DFT results

r2SCAN+rVV10 predicts that Na2AgBiBr6 (R3) has an atomic volume of 29.8 Å³ per atom.

r2SCAN+rVV10 predicts that monoclinic C5H8O4 (C2/c) has an electron effective mass in a direction tilted 2 degrees from the a axis of 4.3 mₑ, a m_e* along b of 5.3 mₑ and an electron effective mass in a direction tilted 2 degrees from the perpendicular to the ab plane of 24 mₑ.